crystal & symmetry & observed & theory & low-frequency dielectric constant \\
\hline
triclinic GeSiB2As4O13 & P1 & - & HSE06 hybrid DFT & 4.2 \\
orthorhombic TiV2O6 & Pmn21 & - & r2SCAN+U, with HSE06's ε∞ & 48.7 \\
monoclinic Sr3Be4Si4B4O21 & P21 & - & r2SCAN meta-GGA & 10.5 \\
orthorhombic LiBa3Nb2O5(BO3)2F & Amm2 & - & GGA-PBEsol & 48.1 \\
KNa11Al4F24 & P1 & - & r2SCAN meta-GGA & 6.1 \\
orthorhombic MgTi2O5 & Cmc21 & MgTi2O5 (pseudobrookite type, Cmcm): static permittivity = 16 (ceramic, 293 K, at 1 MHz) & r2SCAN meta-GGA & 32.2 \\
rhombohedral MgIn3AsSe4 & R3m & - & r2SCAN+rVV10 & 8.9 \\
LaAl2N3 & Cmc21 & - & r2SCAN meta-GGA & 20.9 \\
SrCu2Sn2Te4 & Cm & - & r2SCAN+rVV10 & 97.9 \\
monoclinic Ca2AlVO6 & P21/c & - & r2SCAN+U & 40.5 \\
monoclinic Na2BiSbSe4 & P21/m & - & r2SCAN meta-GGA & 66.6 \\
trigonal Cs3Sc(PO4)2 & P-3m1 & - & r2SCAN meta-GGA & 10.9 \\
AlO(OH) & Cmc21 & - & r2SCAN meta-GGA & 7.1 \\
Tl2BaO4 & P21/m & - & r2SCANh & 15.7 \\
cubic In3AlP4 & P-43m & - & B3LYP & 11.8 \\
triclinic Cs2LuGaO4 & P1 & - & r2SCANh & 11.4 \\